MnP-type nickel monosilicide (space group Pnma) (+1.5% [010]/[100] shear strain) was studied in DFT (PBEsol), where its average distance from each atom to its closest neighbor equals 2.264 Å, its minimum distance from Si to its nearest neighbors equals 2.264 Å and its first-shell Si bond distance (max.) equals 2.677 Å.